Simulation summary

Calculations on monoclinic cesium metaarsenite (CsAsO₂) (space group Cc) with DD-RSH-CAM with spin-orbit coupling yield a calculated bandgap energy of 6.0 eV.